Simulation summary

wurtzite GaN (P63mc), As on N's site next to Ca on Ga's site, charge +2, spin 1/2, about C1 symmetry, nucleus: Ga with 3 N at 1.88 to 1.89 Å, 2.79 Å from the atom with the most spin by r2SCAN on HSE06 geometries → CQ(⁶⁹Ga) 86.3 MHz, spin-up minus spin-down electron count in the atom's Voronoi cell 0.023 electrons
beta-gallia, (Zn_Ga + Zr_Ga) complex, charge +1, spin 1/2, on the Ga site with 4 O at a mean 1.84 Å and the Ga site with 6 O at a mean 2.00 Å, about C1 symmetry, nucleus: Ga with 4 O at 1.83 to 1.87 Å, 3.19 Å from the atom with the most spin by DD-PBE0 on HSE06 geometries → CQ(⁶⁹Ga) 19.4 MHz, spin-up minus spin-down electron count in the atom's Voronoi cell -0.003 electrons